{"compound": "amorphous In-Ga-Zn-O (In:Ga:Zn = 1:3:6)", "system": "Zn atom (bonded to 4 O; 3.67 Å from the defect) (the lower in coupling of 2 such) at interstitial H (charge -1; as H on metal; nearest metals Zn at 1.7 Å, Zn at 1.9 Å, Zn at 2.0 Å, Zn at 3.1 Å and Zn at 3.4 Å)", "method": "HSE06 on r2SCAN geometries", "remark": "such values missed their lab check; a learned potential made the glass; usually not the lowest form at this charge; includes a lasting rearrangement of the glass", "quadrupole coupling C_Q of ⁶⁷Zn [MHz]": 14.0}
{"compound": "reactant complex of the gas-phase oxidative addition TaHCp2 + N2H4 → TaH(NH2)2Cp2", "system": "triplet", "method": "ωB97X-D3(BJ)", "N-N distance (bond that the reaction breaks) [Å]": 1.43, "N-N Mayer bond order (bond that the reaction breaks)": 1.11, "Ta-N distance (shorter bond that the reaction forms) [Å]": 3.80, "Ta-N Mayer bond order (shorter bond that the reaction forms)": 0.04, "Ta-N distance (longer bond that the reaction forms) [Å]": 3.97, "Ta-N Mayer bond order (longer bond that the reaction forms)": 0.00}
{"compound": "α-cristobalite SiO2(101) with 4.9 Si-H per nm²", "system": "O atom (in C5H9O2; bonded to C, and to Si of the surface; accepting an H bond from O) of reacted acetylacetone (enol) (turned into C5H9O2 (with H from the slab, on Si)), coverage 0.61 per nm²", "method": "r2SCAN on r2SCAN+rVV10 geometries", "remark": "other products may be lower", "Bader charge of O (ground state) [e]": -1.39, "Bader charge of O (with the core hole, counting its charge) [e]": -0.80, "adsorbate's gain of Bader electrons with the core hole (which overstates the charge transfer)": 0.15}
{"compound": "non-crystalline In-Zn oxide of metal composition In:Zn = 1:5", "system": "O atom (neighbours Zn at 1.99 Å (which has 5 O), Zn at 2.00 Å (4 O), Zn at 2.01 Å (4 O), Zn at 2.03 Å (4 O)), defect-free, quenched sample 3, 1 eV broadening, energy scale calibrated to ZnO's measured peak", "method": "r2SCAN with half a core hole", "remark": "such values missed their lab check; a learned potential made the glass", "onset of the O K-edge absorption (where the cross-section reaches 0.25 Mb) [eV]": 531.89, "centroid of the O K-edge absorption (over 528 to 548 eV) [eV]": 538.59, "peak energy of the O K-edge absorption (1st of 2 peaks) [eV]": 536.7, "peak energy of the O K-edge absorption (2nd of 2 peaks) [eV]": 544.5}
{"compound": "c-boron arsenide", "system": "Pd incorporated on the B sublattice", "method": "DD-RSH-CAM", "distance from the Pd atom to its nearest neighbour, As (charge 0) [Å]": 2.28, "displacement of the Pd atom from the lattice site (charge 0) [Å]": 0.22, "distance from the Pd atom to its nearest neighbour, As (charge -1) [Å]": 2.27, "displacement of the Pd atom from the lattice site (charge -1) [Å]": 0.12}
{"compound": "titanium diboride", "space_group": "P6/mmm", "system": "AlB2-type structure, in tension along [0001], other stresses relaxed", "method": "r2SCAN", "volume change (at 15% tensile strain) [%]": 12.0, "volume change (at 17.5% tensile strain) [%]": 14.1, "volume change (at 20% tensile strain) [%]": 16.1, "volume change (at 22.5% tensile strain) [%]": 18.2, "volume change (at 25% tensile strain) [%]": 20.4}
{"compound": "4H-SiC", "space_group": "P63mc", "system": "P on Si's site next to Ti on Si's site, 4H polytype, charge 0, spin 1/2, on the quasi-cubic site of Si and the quasi-cubic site of Si, about C1 symmetry, nucleus: Ti with 4 C at 2.02 to 2.11 Å, part of the defect and with the most spin", "method": "PBEsol on HSE06 geometries", "remark": "transition-metal guests' couplings missed their lab check; the orbital term is left out, and may be large", "axial ⁴⁷Ti hyperfine coupling b (A∥ = a + 2b) [MHz]": 7.01}
{"compound": "initially bare GaN(10-10), after replacing 2 N by 3 O at 6.1 places per nm²", "system": "0.99 nm² cell", "method": "r2SCAN+rVV10", "mean Bader charge (added O bonded to 3 Ga, with at least one of those over 0.6 Å above it) [e]": -1.32, "mean O-Ga bond length (added O bonded to 3 Ga, with at least one of those over 0.6 Å above it) [Å]": 1.903}
{"compound": "amorphous In-Ga-Zn-O (In:Ga:Zn = 5:1:3)", "system": "O atom (bonded to 3 In and 1 Zn at 1.98 to 2.41 Å), defect-free, quenched sample 5", "method": "LAK on r2SCAN geometries", "remark": "such values missed their lab check; a learned potential made the glass", "quadrupole coupling C_Q of ¹⁷O [MHz]": 2.31}
{"compound": "H-terminated Ge(110) (one H per surface Ge atom)", "system": "etch step (*Ge)(*GeH)2Ge• + PF5(g) → (*Ge)(*GeH)2GeF + PF4(g) (the dangling bond taking F from PF5), 1.36 nm² cell", "method": "HSE06-D3(BJ)//r2SCAN+rVV10", "remark": "its k-points omit Γ, so the gap may be too wide", "lowest unoccupied level of the slab (after the step, with any gaseous product gone, relative to vacuum) [eV]": -2.89}
{"compound": "GaF3(01-12) (5-fold-coordinated site)", "system": "ligand transfer F* + Hhfac → hfac* + HF, which hands hfac to a top Ga atom (originally bonded to 5 F), 2.01 nm² cell", "method": "r2SCAN+rVV10", "Bader charge of the reacting F atom at the transition state [e]": -0.73, "Bader charge of the reacting H atom at the transition state [e]": 0.73}
{"compound": "O vacancy in the vicinity of the a-SiO2/a-HfO2 interface (model no. 2)", "system": "1.8 Å into the amorphous HfO2 from interface 1, total charge 0, reaction: among the atoms of the O vacancy + H2, a step that breaks Hf-O, Hf-O, Hf-H, Hf-H, Hf-O and Hf-O and forms Hf-H, Hf-H, Hf-O and Hf-H", "method": "r2SCAN", "remark": "one path at one site in one model; a more direct path may be much lower; not checked against measurements", "forward barrier [eV]": 0.50, "reverse barrier [eV]": 1.26}
{"compound": "cobalt interstitial in amorphous Ta3N5", "system": "charge +2, Fermi level at mid-gap, mean over cells' lowest sites", "method": "r2SCAN+rVV10 on r2SCAN geometries", "remark": "not checked against measurements; a learned potential made the glass; the glass settled further in some cells", "solution energy (against bulk Co) [eV]": -1.10, "solution energy (against a free Co atom) [eV]": -5.99}
{"compound": "monoclinic HfO2", "space_group": "P21/c", "system": "La on Hf's site next to Zr on Hf's site, charge +1, spin 1, about C1 symmetry", "method": "r2SCAN on HSE06 geometries", "net spin on all the Hf atoms [electrons]": -0.04, "net spin on all the La atoms [electrons]": 0.04, "net spin on all the O atoms [electrons]": 2.03, "net spin on all the Zr atoms [electrons]": -0.02}
{"compound": "short-circuited TiN(001)/KNbO3(001)/TiN(001) heterostructure with KNbO3 in the tetragonal P4mm phase", "system": "16 cation planes thick, ending in NbO2 below and KO above, rock-salt TiN strained to fit the film, started as one domain, polarized away from the top interface", "method": "LDA on r2SCAN+rVV10 geometries", "remark": "not checked against measurements; the electrode is strained by up to 6.0%; sensitive to the k-mesh; carriers spilled into the film in r2SCAN+rVV10, so barriers and fields reflect a pinned band edge, not the interface", "out-of-plane electric field in the film (negative if it opposes the polarization) [MV/cm]": 0.3}
{"compound": "magnesium oxide", "space_group": "Fm-3m", "system": "Ti incorporated on the Mg sublattice adjacent to Sc incorporated on the Mg sublattice, charge 0, spin 3/2, about C2v symmetry, nucleus: O with 5 Mg at 2.03 to 2.11 Å and 1 Ti at 2.21 Å, 2.21 Å from the atom with the most spin, mean of 2 alike", "method": "r2SCAN on HSE06 geometries", "remark": "in a test radical the isotropic part was over 25% off the all-electron value", "isotropic ¹⁷O hyperfine coupling a [MHz]": -1.97, "axial ¹⁷O hyperfine coupling b (A∥ = a + 2b) [MHz]": 1.06}
{"compound": "Ti_ad on free-standing puckered single-layer SnSe", "method": "HSE06", "remark": "the same atoms are lower as another defect; not checked against measurements", "binding energy of the free neutral atom to the sheet (positive if bound) [eV]": 2.56}
{"compound": "O3 adsorbed on fluorinated α-Al2O3(1-102), with 8.2 terminal F and 8.2 bridging F per nm²", "system": "coverage 0.82 per nm², intact", "method": "r2SCAN+rVV10", "remark": "not checked against measurements; the surface is metastable, as it has a lower form; a bond of the surface opens", "adsorption energy (negative if bound) [eV]": -0.97}
{"compound": "gaseous HfCl3(OtBu)", "system": "name: (tert-butoxo)trichlorohafnium", "method": "binary-encounter-Bethe (BEB) theory on G0W0 levels//ωB97X-D3(BJ)", "remark": "not checked against measurements", "total electron-impact ionization cross section at 100 eV [Å²]": 26.0, "total electron-impact ionization cross section at 200 eV [Å²]": 20.5, "total electron-impact ionization cross section at 500 eV [Å²]": 12.0, "total electron-impact ionization cross section at 1000 eV [Å²]": 7.24}
{"compound": "dinickel silicide", "space_group": "Pnma", "system": "vacancy-mediated La diffusion, on Ni's site, paired with a vacancy of Ni, axes b < a < c", "method": "RPBE on r2SCAN geometries", "remark": "the same calculation in r2SCAN missed its lab check; the whole cell distorts, so it may depend on the cell's size", "activation energy of diffusion at a fixed vacancy concentration [eV]": 0.62}
{"compound": "gaseous Ti(CH2tBu)Cl3⁻", "system": "doublet, anion of: trichloro(neopentyl)titanium", "method": "ωB97X-D3(BJ)", "lowest Hirshfeld spin population on one Cl atom": 0.02, "highest Hirshfeld spin population on one Cl atom": 0.03}
{"compound": "the aqueous cleavage of the Si-N bond of Si(OH)3-NHSiH3 (a cluster model of silicon nitride) by water", "system": "4 further explicit waters, in pure water, associative path", "method": "PBE0-D3(BJ)/SMD//B3LYP-D4", "remark": "this method missed its lab check; ωB97M-V's Si-N barriers are far below those from measured etch rates", "Gibbs energy barrier at 25 °C (largest rise from the reactants or any minimum reached first) [kJ/mol]": 79.9, "log10 of the Eyring rate per bond in s⁻¹ (25 °C, in pure water)": -1.2}
{"compound": "clean (-111) face of ZrO2 in the monoclinic phase", "system": "intact adsorbed H2O2, coverage 0.75 per nm²", "method": "r2SCAN on r2SCAN+rVV10 geometries", "remark": "at best metastable, as a reacted form is lower", "shift of the vacuum level by the adsorbate (relative to the adsorbate-free surface) [eV]": 0.28}
{"compound": "gaseous NbO", "system": "name: niobium monoxide", "method": "B2GP-PLYP-D3(BJ)//ωB97X-D3(BJ)", "remark": "this method's mean absolute error is over its lab check's limit; spin-contaminated", "adiabatic electron affinity [eV]": 1.02}
{"compound": "Zn_6 on Ru(0001)-(2×2)-O (0.25 ML, hcp sites)", "system": "lowest heaped or upright form", "method": "r2SCAN+rVV10", "remark": "the slab's magnetism may be an artefact", "shortest Zn-Zn distance within the cluster [Å]": 2.51, "shortest distance to a surface O atom [Å]": 2.13, "net Bader charge on the cluster [e]": 1.32, "net Hirshfeld spin moment on the cluster [μB]": 0.0, "adhesion energy against the free cluster frozen in this shape (positive if bound) [eV]": 8.59}
{"compound": "F_O in a-InGaZnO4", "system": "at an O site originally bonded to Ga at 1.90 Å, Zn at 2.13 Å, In at 2.18 Å, In at 2.25 Å", "method": "r2SCAN", "remark": "a learned potential made the glass; not checked against measurements; one site in one model", "Fermi level, counted upwards from the conduction band minimum, at which the ion takes two electrons and parts into a neutral O vacancy and a distant ion (charge +1) [eV]": 0.88}
{"compound": "a single Pd adatom at a close-packed step of Pd(100)", "method": "transition-state theory on PBEsol", "remark": "the same calculation in r2SCAN+rVV10 missed its lab check on barriers", "rate per path of descending the step by a hop (25 °C) [s⁻¹]": 3.2e-07, "rate per path of descending the step by a hop (100 °C) [s⁻¹]": 0.0021, "rate per path of descending the step by a hop (250 °C) [s⁻¹]": 46, "rate per path of descending the step by a hop (400 °C) [s⁻¹]": 12000}
{"compound": "zinc-blende GaAs", "space_group": "F-43m", "system": "As on Ga's site next to Ga on As's site, charge +1, spin 1/2, about Cs symmetry, nucleus: Ga with 3 As at 2.43 to 2.48 Å and 1 Ga at 2.49 Å, 2.49 Å from the atom with the most spin, mean of 2 alike", "method": "PBEsol on HSE06 geometries", "remark": "probably depends on the cell's size; sensitive to the k-mesh", "net spin on the atom (in its Voronoi cell) [electrons]": 0.087}
{"compound": "amorphous ZrO2/amorphous Al2O3 heterostructure", "system": "Zr atom (bonded to 5 O at 2.01 to 2.12 Å; 3.6 Å from the defect's centre; 0.8 Å into the amorphous ZrO2 from the interface) at an O vacancy (charge +2; 4.1 Å into the amorphous ZrO2 from the interface) in a stack", "method": "r2SCAN ΔSCF on HSE06 geometries", "remark": "atoms' shifts narrowly missed their lab check; one small model of the interface; includes a wider rearrangement of the stack", "core-level Zr 3d binding-energy shift (relative to the mean line inside the amorphous ZrO2 without the defect) [eV]": 0.63}
{"compound": "iridium", "space_group": "Fm-3m", "system": "Ar interstitial, under 1 bar of Ar, if no compound forms", "method": "RPBE on rescaled r2SCAN geometries", "remark": "not checked against measurements; the small cell strains the interstitial, raising its energy", "log10 of the solubility in Ar atoms per host atom (100 °C)": -218.1, "log10 of the solubility in Ar atoms per host atom (400 °C)": -124.1, "log10 of the solubility in Ar atoms per host atom (800 °C)": -80.5}
{"compound": "substitutional F at the O site in a-InGaZnO with In:Ga:Zn = 1:2:1", "system": "at an O site originally bonded to Ga at 1.85 Å, Zn at 1.94 Å, In at 2.27 Å", "method": "DD-PBE0", "remark": "a learned potential made the glass; not checked against measurements; one site in one model", "Fermi level, counted upwards from the conduction band minimum, at which the ion takes two electrons and parts into a neutral O vacancy and a distant ion (charge +1) [eV]": 0.02}
{"compound": "zinc-blende ZnSe", "space_group": "F-43m", "system": "Cr on Zn's site, net spin 4 μB at charge 0 and 5 μB at charge -1", "method": "r2SCAN", "remark": "such values missed their lab check", "emission width at 0 K (hole capture at charge -1) [eV]": 0.13}